At the r²SCAN on HSE06 geometries level, a P-on-Ga antisite defect in GaP (charge -1, spin 1/2, about C3v symmetry, nucleus: Ga with 4 P at 2.35 to 2.37 Å, 3.99 Å from the atom with the most spin, mean of 6 alike) (remark: the isotropic part lacks core polarization; in a test radical the isotropic part was over 25% off the all-electron value) shows an isotropic ⁶⁹Ga hyperfine coupling a of -15.8 MHz and an axial ⁶⁹Ga hyperfine coupling b (A∥ = a + 2b) of 1.24 MHz.

According to DD-PBE0 on HSE06 geometries, a B atom occupying a Ga lattice site paired with a Mg atom occupying a Ga lattice site in GaN (charge 0, spin 1/2, about C1 symmetry, nucleus: Ga with 4 N at 1.93 to 1.96 Å, 3.5 Å from the atom with the most spin) (remark: the isotropic part lacks core polarization) has an isotropic ⁶⁹Ga hyperfine coupling a of -10.2 MHz and an axial ⁶⁹Ga hyperfine coupling b (A∥ = a + 2b) of 0.48 MHz.

According to hybrid DFT (HSE06), Al on Ga's site next to Li on Ga's site in β-Ga2O3 [C2/m] (charge -1, spin 1/2, on the Ga site with 4 O at a mean 1.84 Å and the Ga site with 6 O at a mean 2.00 Å, about C1 symmetry, nucleus: Ga with 4 O at 1.83 to 1.86 Å, 4.27 Å from the atom with the most spin) (remark: the isotropic part lacks core polarization) has an isotropic ⁶⁹Ga hyperfine coupling a of -3.60 MHz and an axial ⁶⁹Ga hyperfine coupling b (A∥ = a + 2b) of 0.23 MHz.